Computed values

gas-phase electron-impact dissociative ionization (CH2SiH3)2 + e⁻ → H⁺ + SiH3CHCH2SiH3 + 2e⁻, parent molecule: 1,4-disilabutane; B2GP-PLYP-D3(BJ)//ωB97X-D3(BJ) (remark: not checked against measurements); thermochemical threshold energy at 0 K: 17.51 eV
SiHCl3* → SiCl3* + H* on O-precovered Co/Si-terminated CoSi(100) (7.7 O/nm²), 1.17 nm² of surface per periodic cell; optB88-vdW//rev-vdW-DF2 (remark: the same calculation in rev-vdW-DF2 missed its lab check on clean surfaces' barriers; the surface itself rearranges; the layer rearranges into a lower form than its reference; an adsorbed state may be short-lived; it may split as it lands; the layer has a lower arrangement that the search missed; counts from the reactant's rearranged layer; the barrier may be too low, as DFT didn't follow the whole path); activation barrier from the adsorbed reactant: 0.34 eV